DFT results

Q: What does r2SCAN meta-GGA give for Mg3ZnO4 [Cmmm] (at 600 K)?
A: The frequency below which heat is carried in 100 nm grains (50%) is 237 cm-1 and the frequency below which heat is carried in 100 nm grains (90%) is 426 cm-1.

Q: What does r2SCAN+U+rVV10 give for VMoO5 [P4/n]?
A: The mean phonon frequency (V) is 336 cm-1, the mean phonon frequency (Mo) is 301 cm-1 and the mean phonon frequency (O) is 450 cm-1.